| Crystal | Symmetry | System | Functional | Substitution energy [eV] |
|---|---|---|---|---|
| Sr3P4 | Cc | germanium on the phosphorus site (8-fold site), on 1 of 16 sublattice sites | DFT-PBEsol | 1.12 |